According to r²SCAN ΔSCF on r²SCAN+rVV10 geometries, a surface Zn atom (bonded to 4 O; 1.3 Å below the adsorbate-free surface's top heavy atom; one of 3 alike) beside reacted AlMe3 (split into C2H6Al (on O) and CH3 (on Zn)) on hydroxylated (0001) surface of wurtzite ZnO with 5.6 bridging OH groups per nm² (surface coverage 0.92 nm⁻²) (remark: its lab check passed, but had no case like this; the slab has an unscreened polarization field; other products may be lower) has a final-state (screening) part of the Zn 2p3/2 shift (relative to the substrate's own line) of 0.22 eV.